HSE06 on r2SCAN geometries predicts that an O atom (bonded to 2 In and 1 Ga; 3.28 Å from the defect) at an O vacancy holding one H (charge -1; as H on metal; the missing O was bonded to 1 In, 1 Ga and 1 Zn; nearest metals Zn at 1.6 Å, In at 2.0 Å, Ga at 2.5 Å, Zn at 3.1 Å and Zn at 3.5 Å) in amorphous InGaZnO4 (cooled at 270 K/ps) (remark: such values missed their lab check; a learned potential made the glass; it may ionize in a larger cell; metals trap two of the electrons, and in HSE06 such forms are almost never as stable as charge +1; includes a lasting rearrangement of the glass) has a quadrupole coupling C_Q of ¹⁷O of 4.54 MHz.